Calculated properties

La₆YS₈ in Fm-3m by r2SCAN+rVV10 → position of the reflectivity dip 580 nm, minimum reflectance of the dip 9 %
ZrCrPt₁₄ in P4/mmm by r2SCAN meta-GGA → shortest Pt–Pt distance 2.76 Å, distance between the nearest chromium and platinum atoms 2.77 Å, distance between the nearest zirconium and platinum atoms 2.78 Å
La₂Pt₄Ge₃Bi in P-4m2 by r2SCAN meta-GGA → average volume per atom 20.9 A^3/atom
ZrVCu in Amm2 by r2SCAN meta-GGA → mean Bader effective charge Q_B of Zr 1.12 e, mean Bader effective charge Q_B of V -0.10 e, mean Bader effective charge Q_B of Cu -1.02 e